Calculated properties

monoclinic TiGe2O6 in #5 | PBEsol | cell volume per atom: 15.2 A^3/atom